{"compound": "GdOs2CP", "space_group": "Cmcm", "method": "r2SCAN", "plasma frequency [eV]": 3.16, "rms Fermi velocity [×10⁵ m/s]": 4.19, "resistivity times mean free path [×10⁻¹⁶ Ω m²]": 21.9, "lowest plasma frequency [eV]": 2.15, "highest plasma frequency [eV]": 4.05, "resistivity times mean free path along best axis [×10⁻¹⁶ Ω m²]": 13.9}
{"compound": "TlAg3MnSe4", "space_group": "P-43m", "method": "r2SCAN+rVV10", "plasma frequency [eV]": 1.92, "rms Fermi velocity [×10⁵ m/s]": 2.90, "resistivity times mean free path [×10⁻¹⁶ Ω m²]": 43.9, "spin polarisation of current [%]": 100}
{"compound": "ZrTaC2 (zirconium tantalum carbide)", "space_group": "P4/mmm, No. 123", "method": "r2SCAN", "plasma frequency [eV]": 6.42, "rms Fermi velocity [×10⁵ m/s]": 8.38, "resistivity times mean free path [×10⁻¹⁶ Ω m²]": 10.2, "lowest plasma frequency [eV]": 6.29, "highest plasma frequency [eV]": 6.67, "resistivity times mean free path along best axis [×10⁻¹⁶ Ω m²]": 9.48}
{"compound": "intermetallic Ta3Ru2Pt", "space_group": "Pmma, No. 51", "method": "r2SCAN", "plasma frequency [eV]": 4.38, "rms Fermi velocity [×10⁵ m/s]": 4.11, "resistivity times mean free path [×10⁻¹⁶ Ω m²]": 10.9, "lowest plasma frequency [eV]": 3.62, "highest plasma frequency [eV]": 4.95, "resistivity times mean free path along best axis [×10⁻¹⁶ Ω m²]": 9.04}
{"compound": "Ti2Ni2Ag", "space_group": "P4/mbm", "method": "r2SCAN", "plasma frequency [eV]": 3.24, "rms Fermi velocity [×10⁵ m/s]": 2.55, "resistivity times mean free path [×10⁻¹⁶ Ω m²]": 13.9, "lowest plasma frequency [eV]": 2.92, "highest plasma frequency [eV]": 3.80, "resistivity times mean free path along best axis [×10⁻¹⁶ Ω m²]": 12.1}
{"compound": "intermetallic Mg2Ir3Sn2", "space_group": "R-3m, No. 166", "method": "r2SCAN", "plasma frequency [eV]": 4.72, "rms Fermi velocity [×10⁵ m/s]": 5.37, "resistivity times mean free path [×10⁻¹⁶ Ω m²]": 14.2, "lowest plasma frequency [eV]": 2.61, "highest plasma frequency [eV]": 5.48, "resistivity times mean free path along best axis [×10⁻¹⁶ Ω m²]": 11.1}
{"compound": "Fe2Co4AlSi", "space_group": "R-3m", "method": "r2SCAN", "plasma frequency [eV]": 5.35, "rms Fermi velocity [×10⁵ m/s]": 8.74, "resistivity times mean free path [×10⁻¹⁶ Ω m²]": 15.5, "lowest plasma frequency [eV]": 4.80, "highest plasma frequency [eV]": 5.61, "resistivity times mean free path along best axis [×10⁻¹⁶ Ω m²]": 14.3}
{"compound": "intermetallic Hf2NbAl", "space_group": "P4/mmm, No. 123", "method": "r2SCAN", "plasma frequency [eV]": 3.76, "rms Fermi velocity [×10⁵ m/s]": 3.99, "resistivity times mean free path [×10⁻¹⁶ Ω m²]": 14.6, "lowest plasma frequency [eV]": 3.35, "highest plasma frequency [eV]": 4.47, "resistivity times mean free path along best axis [×10⁻¹⁶ Ω m²]": 10.2}
{"compound": "intermetallic V3Pd", "space_group": "Cmmm, No. 65", "method": "r2SCAN", "plasma frequency [eV]": 3.80, "rms Fermi velocity [×10⁵ m/s]": 3.03, "resistivity times mean free path [×10⁻¹⁶ Ω m²]": 11.6, "lowest plasma frequency [eV]": 3.07, "highest plasma frequency [eV]": 4.22, "resistivity times mean free path along best axis [×10⁻¹⁶ Ω m²]": 9.16}
{"compound": "intermetallic Mg3HfPt4", "space_group": "Pmma, No. 51", "method": "r2SCAN", "plasma frequency [eV]": 4.73, "rms Fermi velocity [×10⁵ m/s]": 7.53, "resistivity times mean free path [×10⁻¹⁶ Ω m²]": 17.5, "lowest plasma frequency [eV]": 4.01, "highest plasma frequency [eV]": 5.13, "resistivity times mean free path along best axis [×10⁻¹⁶ Ω m²]": 15.3}
{"compound": "intermetallic HfMn4Al", "space_group": "F-43m, No. 216", "method": "r2SCAN", "plasma frequency [eV]": 1.99, "rms Fermi velocity [×10⁵ m/s]": 1.89, "resistivity times mean free path [×10⁻¹⁶ Ω m²]": 26.0}
{"compound": "intermetallic TaW2", "space_group": "P-3m1, No. 164", "method": "r2SCAN", "plasma frequency [eV]": 7.01, "rms Fermi velocity [×10⁵ m/s]": 8.94, "resistivity times mean free path [×10⁻¹⁶ Ω m²]": 9.39, "lowest plasma frequency [eV]": 6.90, "highest plasma frequency [eV]": 7.23, "resistivity times mean free path along best axis [×10⁻¹⁶ Ω m²]": 8.96}